According to DFT (r2SCAN), Ra3GaN3 [No. 176] has a density of 7.42 g/cm³, a ΔE vs. competing phases of -15 meV atom⁻¹, a cohesion energy of 3.61 eV/atom and a density of states at the Fermi energy of 0.01 per eV per atom.

According to DFT (r2SCAN), NaMgAs [No. 129] has a density of 2.96 g/cm³, a ΔE vs. competing phases of -96 meV atom⁻¹ and a cohesion energy of 2.68 eV/atom.

At the DFT (PBEsol) level, NaCa2NTe [P4/mmm] shows a density of 3.76 g/cm³, a ΔE vs. competing phases of 56 meV atom⁻¹ and a density of states at the Fermi energy of 0.01 per eV per atom.

According to DFT (r2SCAN), Nb7CuB16 [P6/mmm] (no spin) has a density of 6.69 g/cm³, a cohesion energy of 6.79 eV/atom and a density of states at the Fermi energy of 0.289 per eV per atom.

According to DFT (r2SCAN), KNbTeO6 [No. 76] has a density of 4.32 g/cm³, a ΔE vs. competing phases of -62 meV atom⁻¹ and a cohesion energy of 4.99 eV/atom.

At the DFT (PBEsol) level, SrYRh2 [No. 59] shows a density of 6.67 g/cm³, a ΔE vs. competing phases of 178 meV atom⁻¹ and a density of states at the Fermi energy of 0.83 per eV per atom.

According to B3LYP, Cu12SnSi5O18 [No. 1] has a density of 4.34 g/cm³ and a ΔE vs. competing phases of 145 meV atom⁻¹.

According to DFT (PBEsol), Ta4C3N [No. 221] has a density of 14.84 g/cm³, a ΔE vs. competing phases of 59 meV atom⁻¹ and a density of states at the Fermi energy of 0.34 per eV per atom.

At the DFT (r2SCAN) level, KBa3Hf2TaO10 [No. 123] shows a density of 7.43 g/cm³, a ΔE vs. competing phases of 20 meV atom⁻¹ and a cohesion energy of 6.65 eV/atom.

At the DFT (r2SCAN) level, ScFe4Zn [P63mc] shows a density of 6.67 g/cm³, a ΔE vs. competing phases of 126 meV atom⁻¹, a cohesion energy of 4.04 eV/atom and a density of states at the Fermi energy of 0.46 per eV per atom.

According to DFT (r2SCAN), SrLa12Sn2TcO24 [R3] has a density of 5.91 g/cm³, a ΔE vs. competing phases of 65 meV atom⁻¹ and a cohesion energy of 6.49 eV/atom.

At the DFT (r2SCAN) level, Pb2MoO5 [C2/m] shows a density of 7.01 g/cm³, a ΔE vs. competing phases of -4 meV atom⁻¹ and a cohesion energy of 4.98 eV/atom. When it is measured, the density is 7.1 g/cm³ (single crystal).

According to DFT (r2SCAN), Sr3Bi2Al2O3 [No. 155] has a density of 5.29 g/cm³, a ΔE vs. competing phases of 23 meV atom⁻¹ and a cohesion energy of 4.76 eV/atom.

At the DFT (r2SCAN) level, BaSr3Ga2Nb2O12 [No. 132] shows a density of 6.10 g/cm³, a ΔE vs. competing phases of 3 meV atom⁻¹ and a cohesion energy of 5.97 eV/atom.

According to DFT (r2SCAN), Na4Ga3Ge3O12(OH) [No. 173] has a density of 3.45 g/cm³, a ΔE vs. competing phases of 60 meV atom⁻¹ and a cohesion energy of 4.53 eV/atom.

According to DFT (r2SCAN), B144O23S [No. 156] (no spin) has a density of 2.63 g/cm³ and a cohesion energy of 6.41 eV/atom.